DFT results

formula	space group	system	theory	remark	result	measured
NiAs-type PtBi	P6$_3$/mmc, hexagonal	-	DFT (PBEsol)	-	electronic DOS in a window of about ±0.2 eV centered on the Fermi energy 0.465 states/eV per atom; avg. Fermi velocity v$_F$ 9.019 10⁵ m/s	-
ordered PtNiGe$_{0.5}$Si$_{1.5}$	Pm, monoclinic	+1.5% axial strain in the [010] direction	DFT (PBEsol)	-	computed E$_g$ 0.0 eV	-
ThAsSe	P4/nmm, tetragonal	-	SevenNet-l3i5 (machine-learned potential)	-	ΔE$_f$ -1.4 eV/atom	-
BiSbS3	-	sheet	hybrid DFT (HSE06)	doubtful	ionization potential 6.5 eV	-
NiPtGeSi	Pmn2$_1$, orthorhombic	-	DFT (PBEsol)	-	lattice constant a 3.526 Å; unit cell dimension b 5.445 Å; cell length c 5.870 Å; D$_{calc}$ 10.45 g/cm3; mean NN distance 2.365 Å	-
TaSbO5	I4mm	-	DFT (PBE)	doubtful: it includes the strain energy of another functional's geometry	ΔE$_f$ -1.7 eV/atom	-
Mo$_3$W$_2$TaC$_6$	P3m1, trigonal	-	MACE-MPA-0 (machine-learned potential)	-	Voigt–Reuss–Hill shear modulus 164.2 GPa; E$_{VRH}$ 433.3 GPa; C11 627.4 GPa; C12 257.4 GPa; C13 270.1 GPa; C33 768.3 GPa	-
W$_3$NbS$_8$	Pmm2, orthorhombic	sheared by +2.25% between the [100] and [001] axes	PBE+D3(BJ)	-	mean NN distance 2.407 Å; minimum first-shell distance around Nb 2.428 Å; distance from Nb to its farthest first-shell neighbor 2.451 Å	-
MgZnGe2O6	R3	-	DFT (PBEsol)	-	C13 88.24 GPa; C33 270.6 GPa; C44 55.63 GPa; VRH Poisson's ratio 0.303; aggregate compressional wave velocity V$_P$ 7.148 km/s; isotropic aggregate V$_S$ 3.803 km/s	-
ordered Mg$_{0.5}$Cd$_{0.5}$S$_{0.5}$Se$_{0.5}$	P3m1, trigonal	-	DFT (LDA)	-	volume 24 A^3/atom	-
ordered In$_{0.5}$Ga$_{0.5}$P$_{0.5}$Sb$_{0.5}$	R3m, rhombohedral	-	DFT (PBEsol)	-	volume 27 A^3/atom	-
anatase-type ZrO$_2$	-	(110)-plane biaxial strain: -3%, cell clamped out of plane	DFT (LDA)	doubtful	harmonic mean of the directional hole effective masses 1.109 m0	-
Bi$_2$Cu$_2$PNCl$_2$	R3m, rhombohedral	pressure: 1.5 GPa	rVV10	-	lattice constant a 3.511 Å; cell length c 45.44 Å; D$_{calc}$ 6.786 g/cm3; mean NN distance 2.397 Å	-
dhcp Al	-	-	DFT (r2SCAN)	-	electronic DOS in a window of about ±0.2 eV centered on the Fermi energy 0.364 states/eV per atom; Voigt–Reuss–Hill shear modulus 39.37 GPa; E$_{VRH}$ 103.3 GPa; total energy with respect to the face-centered cubic phase 19.74 meV per atom; VRH Poisson's ratio 0.312; aggregate compressional wave velocity V$_P$ 7.161 km/s	Al (Fm-3m): shear modulus = 26 GPa (bulk), Young's modulus = 70 GPa (thin rod), longitudinal speed of sound = 6.26 km/s (293 K, isotropic solid); Al (face-centered cubic, Fm-3m): Poisson's ratio = 0.34
MoV$_2$TaCN$_3$	P3m1, trigonal	biaxially strained by +2.4% in the (0001) plane	DFT (PBE)	-	electronic DOS g(E$_F$) 0.307 states/eV per atom; strain-induced change in total energy 21.74 meV per atom; average in-plane normal stress (+ tensile, − compressive) 14.16 GPa	-
Li$_3$SbO$_4$	I4/mmm, tetragonal	biaxially strained by +2.4% in the (001) plane	PET-OMAD-S (machine-learned potential)	-	strain-induced change in total energy 9.753 meV per atom; average in-plane normal stress (+ tensile, − compressive) 6.623 GPa	-
AlGa$_2$P$_3$	P3m1, trigonal	+1.2% axial strain in the [1$\bar{1}$00] direction	GW (G₀W₀@PBE)	-	computed E$_g$ 2.1 eV	-
Sn2BiTaO6	Pmm2	-	DFT (LDA)	-	electron band mass 0.60 m0	-
ordered Al$_{0.75}$Ga$_{0.25}$P	Cm, monoclinic	+2.4% axial strain in the [010] direction	HSE06@PBE	-	computed E$_g$ 2.1 eV	-
ZrPb$_2$GeN$_4$	Cm, monoclinic	pressure: 10 GPa	DFT (PBEsol)	-	lattice constant a 9.378 Å; unit cell dimension b 5.719 Å; cell length c 5.309 Å; D$_{calc}$ 8.938 g/cm3; mean NN distance 1.965 Å; minimum first-shell distance around Ge 1.811 Å	-
ferroelectric LiTaO3	R3c	+2.4% biaxial strain in the (0001) plane, other dimensions held	DFT (PBEsol)	-	mean NN distance 1.966 Å; minimum first-shell distance around Li 2.143 Å; distance from Li to its farthest first-shell neighbor 2.298 Å	-
ordered Ba$_{0.5}$Ca$_{0.5}$TiO$_3$	Pm, monoclinic	-	hybrid DFT (HSE06)	-	computed E$_g$ 3.6 eV	-
CdI$_2$	-	free-standing 2D crystal	PET-OMat-S (machine-learned potential)	-	mean in-plane stiffness (2D Young's modulus) 18.91 N/m	-
Au$_2$Na	Fd$\bar{3}$m, cubic	biaxially strained by -0.5% in the (001) plane	PET-MAD-S 1.6 (machine-learned potential)	-	lowest optical-branch frequency at the BZ center (negative for an imaginary mode) 63.80 cm^-1	-